First-principles data

| crystal | case | theory | remark | log10 of the net rate per site in s⁻¹, ignoring competing reactions (150 °C) | log10 of the net rate per site in s⁻¹, ignoring competing reactions (250 °C) | log10 of the net rate per site in s⁻¹, ignoring competing reactions (350 °C) |
|---|---|---|---|---|---|---|
| a-HfO<sub>2</sub> (6.7 OH/nm²) | reaction [C7H5O2]* + HfCl4 → Cl* + [C7H5O2]HfCl3* at a full inhibitor layer of benzoic acid (bound by PhCOOH + OH* → C7H5O2* + H2O; 5.0 per nm²), 1.19 nm² cell, gas at 10 Pa | transition-state theory on ωB97M-V//r²SCAN+rVV10 | not checked against measurements; from a constrained structure, not a true saddle; one patch of a glass that a learned potential made; the final products' energy is unknown; with estimated vibrations | -34.6 | -28.2 | -23.9 |